Computed values

* the reaction O3* → O2* + O* on Ru(10-15) precovered with 1.2 dmpd per nm², 1.69 nm² cell, dmpd: 2,4-dimethylpentadienyl: optB88-vdW//rev-vdW-DF2 (remark: the same calculation in rev-vdW-DF2 missed its lab check on clean surfaces' barriers; an adsorbed state may be short-lived; it may split as it lands; no saddle was found on the path) energy of the proposed path's top above the adsorbed reactant 0.00 eV, energy of the proposed path's top above the separately adsorbed products 3.37 eV